* TlNi2Te2 [I4/mmm], (101) surface: r2SCAN surface energy γ 0.21 J/m^2
* Fe3GaO9Rh2 [No. 193], (0001) slab: r²SCAN+U surface energy γ 1.02 J/m^2
* L12 Fe3Ge, (221) slab: r²SCAN+rVV10 surface energy γ 2.28 J/m^2
* Ba6Bi2O11 [No. 1], (100) slab: r2SCAN surface energy γ 0.78 J/m^2
* BaCdInBi2 [R-3m], (10-17) surface: r²SCAN+rVV10 surface energy γ 0.38 J/m^2
* Mn4NbSbSnTi [No. 123], (001) slab: r2SCAN surface energy γ 1.12 J/m^2
* Mn2NbSi [No. 225], (331) slab: r²SCAN+rVV10 surface energy γ 2.30 J/m^2
* Ge [No. 88], (111) slab: r2SCAN surface energy γ 0.84 J/m^2 [experiment: Ge (Fd-3m): surface energy = 1.06 J/m² ((111) face)]